According to DFT (r2SCAN), TaVRhIr (space group I-4m2) has an average Bader volume of Ta of 12.9 Å^3, an average Bader volume of V of 9.8 Å^3, an average Bader volume of Rh of 16.8 Å^3 and an average Bader volume of Ir of 19.9 Å^3.

According to DFT (r2SCAN), Ta8N (space group P42/mnm) has an average Bader volume of Ta of 17.4 Å^3 and an average Bader volume of N of 10.1 Å^3.

At the r2SCAN+rVV10 level, Ag8GeTe6 (space group P1) shows an average Bader volume of Ag of 21.2 Å^3, an average Bader volume of Ge of 18.8 Å^3 and an average Bader volume of Te of 33.3 Å^3.

According to DFT (r2SCAN), NbNi2B2 (space group Cmc2_1) has an average Bader volume of Nb of 11.9 Å^3, an average Bader volume of Ni of 10.1 Å^3 and an average Bader volume of B of 8.2 Å^3.

According to DFT (r2SCAN), Ca2CuSi3 (space group Fmmm) has an average Bader volume of Ca of 14.0 Å^3, an average Bader volume of Cu of 19.8 Å^3 and an average Bader volume of Si of 24.5 Å^3.

According to DFT (r2SCAN), Sc2NbC2 (space group R-3m) has an average Bader volume of Sc of 15.7 Å^3, an average Bader volume of Nb of 11.3 Å^3 and an average Bader volume of C of 14.7 Å^3.

According to DFT (r2SCAN), LaMg2Pd2 (space group I4/mmm) has an average Bader volume of La of 23.5 Å^3, an average Bader volume of Mg of 7.3 Å^3 and an average Bader volume of Pd of 34.7 Å^3.

At the DFT (r2SCAN) level, NaBiPd2F8 (space group I422) shows an average Bader volume of Na of 8.3 Å^3, an average Bader volume of Bi of 16.1 Å^3, an average Bader volume of Pd of 16.5 Å^3 and an average Bader volume of F of 13.3 Å^3.

According to r2SCAN+rVV10, KSn2Br5 (space group I4/mcm) has an average Bader volume of K of 21.7 Å^3, an average Bader volume of Sn of 23.1 Å^3 and an average Bader volume of Br of 35.7 Å^3.

According to r2SCAN+rVV10, Cs2Cd3Cl8 (space group C2/m) has an average Bader volume of Cs of 38.3 Å^3, an average Bader volume of Cd of 16.0 Å^3 and an average Bader volume of Cl of 32.3 Å^3.

According to r2SCAN+rVV10, Na2AcScTe4 (space group P2/m) has an average Bader volume of Na of 10.4 Å^3, an average Bader volume of Sc of 12.7 Å^3, an average Bader volume of Ac of 26.5 Å^3 and an average Bader volume of Te of 50.2 Å^3.

According to r2SCAN+U, LiFePO4 (space group Cmcm) has an average Bader volume of Li of 3.2 Å^3, an average Bader volume of Fe of 9.5 Å^3, an average Bader volume of P of 2.8 Å^3 and an average Bader volume of O of 13.9 Å^3.

According to r2SCAN+rVV10, C4H6ClLiO6 (space group P-1) has an average Bader volume of Li of 3.1 Å^3, an average Bader volume of H of 6.2 Å^3, an average Bader volume of C of 7.5 Å^3, an average Bader volume of O of 16.7 Å^3 and an average Bader volume of Cl of 5.3 Å^3.

At the DFT (r2SCAN) level, Ta4Co3 (space group P6/mmm) shows an average Bader volume of Ta of 15.6 Å^3 and an average Bader volume of Co of 13.3 Å^3.

At the DFT (r2SCAN) level, KSi (space group I4_1/acd) shows an average Bader volume of K of 23.8 Å^3 and an average Bader volume of Si of 36.4 Å^3.

According to r2SCAN+rVV10, K2LiSbBr6 (space group R-3) has an average Bader volume of K of 23.4 Å^3, an average Bader volume of Li of 3.9 Å^3, an average Bader volume of Sb of 20.0 Å^3 and an average Bader volume of Br of 39.9 Å^3.

At the r2SCAN+rVV10 level, BaCeAuSe3 (space group Cmcm) shows an average Bader volume of Ba of 26.9 Å^3, an average Bader volume of Ce of 20.5 Å^3, an average Bader volume of Au of 24.1 Å^3 and an average Bader volume of Se of 31.8 Å^3.

According to DFT (r2SCAN), orthorhombic AgTaO3 (space group Cmcm) has an average Bader volume of Ag of 16.5 Å^3, an average Bader volume of Ta of 8.8 Å^3 and an average Bader volume of O of 11.8 Å^3.

At the DFT (r2SCAN) level, LaIn6Sn (space group Cmmm) shows an average Bader volume of La of 24.2 Å^3, an average Bader volume of In of 27.1 Å^3 and an average Bader volume of Sn of 29.3 Å^3.

At the r2SCAN+rVV10 level, Ba3LaLuS6 (space group R-3c) shows an average Bader volume of Ba of 26.8 Å^3, an average Bader volume of La of 22.4 Å^3, an average Bader volume of Lu of 13.3 Å^3 and an average Bader volume of S of 31.7 Å^3.

At the DFT (r2SCAN) level, LaPt2Al2 (space group I4/mmm) shows an average Bader volume of La of 21.1 Å^3, an average Bader volume of Pt of 31.6 Å^3 and an average Bader volume of Al of 7.1 Å^3.

According to DFT (r2SCAN), Ag5Au5In (space group P-1) has an average Bader volume of Ag of 17.2 Å^3, an average Bader volume of Au of 19.8 Å^3 and an average Bader volume of In of 17.9 Å^3.

At the DFT (r2SCAN) level, MnFe2CoP2 (space group Pmc2_1) shows an average Bader volume of Mn of 9.7 Å^3, an average Bader volume of Fe of 10.0 Å^3, an average Bader volume of Co of 10.0 Å^3 and an average Bader volume of P of 13.7 Å^3.

According to DFT (r2SCAN), Hf2Rh5Ir (space group Pbam) has an average Bader volume of Hf of 11.5 Å^3, an average Bader volume of Rh of 15.9 Å^3 and an average Bader volume of Ir of 17.9 Å^3.